Ti₃Ta₂AlC₂ in P3m1, No. 156, in the Zr₃Ta₂AlC₂ lattice
functional: PBEsol
net spin moment: 0.08 μB per atom

alpha-PbO in P4/nmm, No. 129
functional: optB88-vdW
heat of formation: -1.26 eV per atom
experimental value: formation enthalpy -52.4 kcal/mol (red, 298 K)